Calculated properties

| formula | space group | system | method | result |
|---|---|---|---|---|
| LiO2 | Pa-3 | (001) surface, 7.2 Å film | r2SCAN meta-GGA | mean nearest-neighbour distance 1.544 Å; z_max − z_min of the slab's atomic positions 4.616 Å |
| Mn2BaPAs | I4mm | (100) facet, 7.6 Å thick layer | GGA-PBEsol | mean nearest-neighbour distance 2.456 Å; z_max − z_min of the slab's atomic positions 6.104 Å; shortest interatomic distance 2.199 Å |
| Y-Rh-Sn compound Y2RhSn | P2_1/m | (010) facet, 7.7 Å thick layer | r2SCAN meta-GGA | mean nearest-neighbour distance 2.705 Å; z_max − z_min of the slab's atomic positions 5.788 Å; shortest interatomic distance 2.646 Å |
| Mn-Fe-Pd-Ni compound MnFe2PdNi2 | - | (110)-oriented film, around 7 angstroms thick, outermost manganese swapped out for cobalt | GGA-PBEsol | mean nearest-neighbour distance 2.418 Å; out-of-plane distance between the outermost atoms 5.831 Å; nearest-neighbour distance from a substitution site to the rest of the slab 2.368 Å |
| C40 NbSi2 | P6_422 | (11-20) facet, 6.4 Å thick layer | r2SCAN meta-GGA | mean nearest-neighbour distance 2.540 Å; z_max − z_min of the slab's atomic positions 4.765 Å; shortest interatomic distance 2.504 Å |
| Sc-Ru-Pt compound Sc3RuPt2 | - | (10-10)-oriented film, t_film ≈ 12 Å, surface ∥ parent {211}_cubic, outermost Pt → Pd | GGA-PBEsol | mean nearest-neighbour distance 2.693 Å; out-of-plane distance between the outermost atoms 10.43 Å; nearest-neighbour distance from a substitution site to the rest of the slab 2.586 Å |
| Co2Ni2Cu | P-3m1 | (10-10) surface, 6.4 Å film | GGA-PBEsol | mean nearest-neighbour distance 2.360 Å; z_max − z_min of the slab's atomic positions 5.397 Å; shortest interatomic distance 2.286 Å |
| BiKSeTe | R3m | (11-20) facet, 10.9 Å thick layer | HSE06 hybrid DFT | mean nearest-neighbour distance 2.931 Å; z_max − z_min of the slab's atomic positions 9.334 Å; shortest interatomic distance 2.680 Å |
| Zr-Ru compound Zr5Ru | P4/mmm | (110) facet, 4.6 Å thick layer | r2SCAN meta-GGA | mean nearest-neighbour distance 2.786 Å; z_max − z_min of the slab's atomic positions 2.243 Å; shortest interatomic distance 2.606 Å |
| SrAu4ZnIn | I-4m2 | (100) surface, 10.6 Å film | r2SCAN meta-GGA | mean nearest-neighbour distance 2.789 Å; z_max − z_min of the slab's atomic positions 9.820 Å; shortest interatomic distance 2.721 Å |
| Zr-Ga-Al compound Zr3Ga3Al | C2/m | (100) facet, 9.7 Å thick layer | r2SCAN meta-GGA | mean nearest-neighbour distance 2.660 Å; z_max − z_min of the slab's atomic positions 9.410 Å; shortest interatomic distance 2.489 Å |
| V-Ru compound V2Ru | P-3m1 | (11-20) facet, 10.3 Å thick layer | r2SCAN meta-GGA | mean nearest-neighbour distance 2.469 Å; z_max − z_min of the slab's atomic positions 8.163 Å; shortest interatomic distance 2.425 Å |
| Au-In compound AuIn3 | Pmmn | (001) facet, 18.1 Å thick layer | r2SCAN meta-GGA | mean nearest-neighbour distance 2.869 Å; z_max − z_min of the slab's atomic positions 15.60 Å; shortest interatomic distance 2.812 Å |
| Cd3Hg2S4Se | I-4m2 | (100) surface, 6.3 Å film | HSE06 hybrid DFT | mean nearest-neighbour distance 2.508 Å; z_max − z_min of the slab's atomic positions 4.703 Å; shortest interatomic distance 2.464 Å |
| Sc3BC3 | - | (110)-oriented film, approximately 12 Å thick, indexed in the ordered unit cell, with Zr on the outermost Sc sites | GGA-PBEsol | mean nearest-neighbour distance 1.897 Å; out-of-plane distance between the outermost atoms 9.514 Å; nearest-neighbour distance from a substitution site to the rest of the slab 2.171 Å |
| CuSbTe | Pnma | (010) facet, 8.6 Å thick layer | GGA-PBEsol | mean nearest-neighbour distance 2.538 Å; z_max − z_min of the slab's atomic positions 6.699 Å; shortest interatomic distance 2.512 Å |
| Ti-Zn-Al compound Ti5Zn4Al | P4/mmm | (101) facet, 8.3 Å thick layer | r2SCAN meta-GGA | mean nearest-neighbour distance 2.708 Å; z_max − z_min of the slab's atomic positions 7.650 Å; shortest interatomic distance 2.624 Å |
| Ti-Co-Ni-Al compound TiCoNi4Al4 | Cm | (010) facet, 4.1 Å thick layer | r2SCAN meta-GGA | mean nearest-neighbour distance 2.428 Å; z_max − z_min of the slab's atomic positions 2.342 Å; shortest interatomic distance 2.413 Å |
| InSiS3 | P-31m | two-dimensional (2D) nanosheet, 3-layer slab | HSE06+D3 | mean nearest-neighbour distance 2.235 Å; out-of-plane distance between the outermost atoms 16.83 Å; average interlayer distance d 6.742 Å |
| Ta2NbC3 | Cmcm | (001) surface, 8.9 Å film | r2SCAN meta-GGA | mean nearest-neighbour distance 2.132 Å; z_max − z_min of the slab's atomic positions 6.830 Å; shortest interatomic distance 2.032 Å |
| CaCoMnGe2 | I-4m2 | (100) surface, 3.9 Å film | GGA-PBEsol | mean nearest-neighbour distance 2.471 Å; z_max − z_min of the slab's atomic positions 3.101 Å; shortest interatomic distance 2.312 Å |
| Ta5VMo4 | P4/mmm | (110) surface, 6.8 Å film | r2SCAN meta-GGA | mean nearest-neighbour distance 2.724 Å; z_max − z_min of the slab's atomic positions 4.526 Å; shortest interatomic distance 2.653 Å |
| barium aluminum telluride (BaAl2Te4) | P4/nbm | (101) facet, 10.5 Å thick layer | HSE06 hybrid DFT | mean nearest-neighbour distance 2.689 Å; z_max − z_min of the slab's atomic positions 9.558 Å; shortest interatomic distance 2.451 Å |
| calcium lead telluride (CaPb2Te3) | - | (010)-oriented film, around 10 angstroms thick, outermost calcium swapped out for zinc | GGA-PBEsol | mean nearest-neighbour distance 3.024 Å; out-of-plane distance between the outermost atoms 6.367 Å; nearest-neighbour distance from a substitution site to the rest of the slab 2.752 Å |